{"compound": "bare amorphous InGaZnO₄ substrate", "system": "surface Zn atom (bonded to 3 O, and to O of the adsorbate; 1.3 Å below the adsorbate-free surface's top heavy atom) beside reacted H2O2 (split into HO2 (on Zn) and H (on O)), surface coverage 0.86 nm⁻²", "method": "HSE06 ΔSCF on r2SCAN+rVV10 geometries", "remark": "its lab check passed, but had no case like this; one small patch, and a learned potential made the glass; other products may be lower", "core-level Zn 2p3/2 binding-energy shift (relative to the substrate's own line) [eV]": 0.59}